First-principles data

DFT-PBEsol run on EuRh₂Ge₂(100) slab (space group I4/mmm, No. 139), 6.2 Å thick layer finished: magnetic moment = 1.35 μ_B/atom
DFT-PBEsol run on Mn₃Fe₆Co₂Ni₄ (space group P-1, No. 2) (remark: doubtful) finished: magnetic moment = 0.70 μ_B/atom